DFT results

- a Si vacancy near the interface of SiO2 on 4H-SiC(11-20), 6.8 Å into the 4H-SiC from interface 1, at a site bonded to 4 C: HISS (remark: one site in one model; a metastable level in HSE06; the defect moves or rebonds away from this site; the same calculation in HSE06 missed its lab check) trap energy E_T − E_V for the +1/-1 transition, with E_V of 4H-SiC 2.28 eV